Computed values

We ran PBEsol on rhombohedral ZnPbSe₂ (R3̄m, No. 166) and found that its volume is 23.0 A^3/atom.
When YAlO3 (perovskite, Pnma) is measured, the formation enthalpy is -1813.4 kJ/mol, or -3.7589 eV/atom (298 K). When monoclinic yttrium orthoaluminate (YAlO₃) (Cm, No. 8) is calculated with rSCAN (remark: doubtful: it includes the strain energy of another functional's geometry), the heat of formation is -3.40 eV atom⁻¹.